At the PBEsol+DMFT level, cubic Y2Mo2O7 [#227] shows a max. long-lived d moment (PM state) of 1.671 Bohr magnetons and a largest instantaneous d-shell magnetic moment of 2.147 Bohr magnetons.
According to PBEsol+DMFT, a (0001) slab of trigonal Mn2Ga2Si [#164] (10.0 Å film) has a max. long-lived d moment (PM state) of 2.969 Bohr magnetons and a largest instantaneous d-shell magnetic moment of 3.243 Bohr magnetons.
At the PBEsol+DMFT level, monoclinic Fe2Ir5Ni2 [#12] (remark: not the ground state) shows a max. long-lived d moment (PM state) of 1.931 Bohr magnetons, a largest instantaneous d-shell magnetic moment of 2.463 Bohr magnetons and a quasiparticle mass enhancement of 2.698.
According to PBEsol+DMFT, a (110) slab of tetragonal Pd3NiCu2 [#123] (8.3 Å film) has a max. long-lived d moment (PM state) of 0.939 Bohr magnetons and a largest instantaneous d-shell magnetic moment of 1.054 Bohr magnetons.